DFT results

formula	space group	system	theory	remark	Fermi contact hyperfine coupling a_iso of ¹⁷O [MHz]	¹⁷O dipolar hyperfine coupling T (A∥ = a_iso + 2T) [MHz]	eQV_zz/h at the ¹⁷O nucleus [MHz]	local spin population from Voronoi analysis [electrons]
α-quartz O₂Si	P3₂21	Nb_Si, charge 0, spin 1/2, about C2 symmetry, nucleus: O with 2 Si at 1.62 Å, 3.49 Å from the atom with the most spin, mean of 2 alike	DD-PBE0 on HSE06 geometries	-	-1.46	-0.35	-5.47	0.003
monoclinic HfO₂	P2₁/c	Oᵢ, charge -1, spin 1/2, about C1 symmetry, nucleus: O with 3 Hf at 2.04 to 2.14 Å, 2.51 Å from the atom with the most spin	PBEsol on HSE06 geometries	this charge is never the stable one	-6.80	-7.45	0.69	0.045